With r²SCAN, we obtain for Y3Rh3InSn2 (space group Amm2) an In 5p orbital occupancy per atom of 2.1, an In 5p-band center vs. E_F (occupied states) of -2.46 eV, a Sn 5s orbital occupancy per atom of 1.3, a Sn 5s-band center vs. E_F (occupied states) of -7.88 eV, a Sn 5p orbital occupancy per atom of 2.8 and a Sn 5p-band center vs. E_F (occupied states) of -2.91 eV. Calculations on Li3Mg5GeSb3 (space group R3m) with r²SCAN yield a Ge 4s orbital occupancy per atom of 1.7, an occupied Ge 4s band centre relative to the VBM of -8.15 eV, a Ge 4p orbital occupancy per atom of 4.6, an occupied Ge 4p band centre relative to the VBM of -1.80 eV, a Sb 5s orbital occupancy per atom of 1.7 and an occupied Sb 5s band centre relative to the VBM of -9.13 eV. Calculations on Cs2KPuO5 (space group Immm) with r²SCAN+U yield a Cs 5p orbital occupancy per atom of 5.9, an occupied Cs 5p band centre relative to the VBM of -7.57 eV, a K 3p orbital occupancy per atom of 6.0, an occupied K 3p band centre relative to the VBM of -12.60 eV, a Pu 6d orbital occupancy per atom of 1.7 and an occupied Pu 6d band centre relative to the VBM of -3.05 eV. Calculations on Hf2Ti4In2N (space group I4/mmm) with r²SCAN yield an In 5p orbital occupancy per atom of 2.6, an In 5p-band center vs. E_F (occupied states) of -2.44 eV, a N 2p orbital occupancy per atom of 4.2 and a N 2p-band center vs. E_F (occupied states) of -5.13 eV. With r²SCAN, we obtain for NiAuZn2 (space group P4/mmm) a Ni 3d orbital occupancy per atom of 9.1, a Ni 3d-band center vs. E_F (occupied states) of -1.69 eV, an Au 5d orbital occupancy per atom of 9.8, an Au 5d-band center vs. E_F (occupied states) of -5.16 eV, a Zn 3d orbital occupancy per atom of 10 and a Zn 3d-band center vs. E_F (occupied states) of -7.63 eV. With r²SCAN, we obtain for Ni2PtGe (space group I4/mcm) a Ge 4p orbital occupancy per atom of 2.9 and a Ge 4p-band center vs. E_F (occupied states) of -5.18 eV. With r²SCAN+U, we obtain for FePO4·H2O (space group C2/c) a Fe 3d orbital occupancy per atom of 5.6, an occupied Fe 3d band centre relative to the VBM of -6.07 eV, a H 1s orbital occupancy per atom of 0.4, an occupied H 1s band centre relative to the VBM of -7.90 eV, a P 3p orbital occupancy per atom of 1.0 and an occupied P 3p band centre relative to the VBM of -5.20 eV. Calculations on PdTeO4 (space group Pbcn) with r²SCAN yield a Pd 4d orbital occupancy per atom of 8.4, an occupied Pd 4d band centre relative to the VBM of -2.49 eV, a Te 5s orbital occupancy per atom of 0.8, an occupied Te 5s band centre relative to the VBM of -11.12 eV, a Te 5p orbital occupancy per atom of 1.3 and an occupied Te 5p band centre relative to the VBM of -7.21 eV.